Calculated properties

GaPt2Sb in No. 187 by r2SCAN → ΔH_f -0.55 eV/atom
titanium carbide in No. 194 by r2SCAN → ΔH_f -0.83 eV/atom [measured: TiC (Fm-3m): formation enthalpy = -184.5 kJ/mol (298 K)]
YbRh2Si2 in I4/mmm by PBE → ΔH_f -1.03 eV/atom
MnCs2Te2 in No. 72 by r²SCAN+rVV10 → ΔH_f -1.12 eV/atom